Computed values

CsRbSr2Bi2 [P4mm, No. 99] by DFT (PBEsol) → lowest Γ-point phonon frequency excluding acoustic modes (imaginary reported as negative) 31.23 cm^-1
Rb2NaInCl4 [P2/m, No. 10] by PET-OMat-S (machine-learned potential) → lowest Γ-point phonon frequency excluding acoustic modes (imaginary reported as negative) 33.09 cm^-1